Simulation summary

formula	symmetry	method	bulk modulus B$_0$ [GPa]
BaPdTe	P63/mmc	r²SCAN+rVV10	58